Simulation summary

Within PET-MAD-S 1.6 (machine-learned potential), C_{Si}[0] (site 1 of 6) in GeSi6C6Sn (space group Cm, #8) (28-atom cell, chemical potentials of the pure elements) is found to have a defect formation enthalpy ΔH_f of 4.90 eV.
Within hybrid DFT (HSE06), a neutral Ce vacancy in CeNiSb2 (space group P4/nmm) (32-atom cell, from the pure elements) (remark: doubtful: it includes the strain energy of another functional's geometry) is found to have a defect formation enthalpy ΔH_f of 4.52 eV.
Within SevenNet-0 (machine-learned potential), V_{Ag}[0] (site 1 of 3) in Ba2Ag4Ga3Al (space group C222, #21) (30-atom cell, chemical potentials of the pure elements) is found to have a defect formation enthalpy ΔH_f of 0.71 eV.
In_{Te}[0] (site 1 of 2) in In4TeSe2S (space group Pm, #6) (32-atom cell, chemical potentials of the pure elements) was studied in r²SCAN+D3(BJ), where its defect formation enthalpy ΔH_f equals 2.36 eV.
Within DFT (PBEsol), V_{Ti}[0] (site 3 of 3) in Ti2S3 (space group P-31c, #163) (Ti-rich environment, 40 atoms per supercell) is found to have a defect formation enthalpy ΔH_f of 3.94 eV.
V_{Bi}[0] in BiGaSnTe (space group R3m, #160) (28-atom cell, chemical potentials of the pure elements) was studied in rMS-RPBEl (remark: doubtful: it includes the strain energy of another functional's geometry), where its defect formation enthalpy ΔH_f equals 0.32 eV.
Within hybrid DFT (HSE06), a neutral Ca vacancy (20-fold site) in Ca3Pt6PdB2 (space group C2/m) (36-atom cell, from the pure elements) (remark: doubtful: it includes the strain energy of another functional's geometry) is found to have a defect formation enthalpy ΔH_f of 2.97 eV.
V_{S}[0] in a sheet of Hf2TiS6 (36-atom cell, chemical potentials of the pure elements) was studied in DFT (r2SCAN), where its defect formation enthalpy ΔH_f equals 2.74 eV.